Calculated properties

initially clean Pd(110) after adsorption of 4.7 Cl atoms per nm², 0.86 nm² slab cell / r²SCAN+rVV10 (remark: from a provisional projection; its electronic state is in doubt; r2SCAN+rVV10's magnetism here may be an artefact) / mean ICOHP per Cl–Pd bond, added Cl with 2 Pd neighbours: -1.93 eV / mean BO(Cl–Pd) by ICOBI, added Cl bonded to 2 Pd: 0.29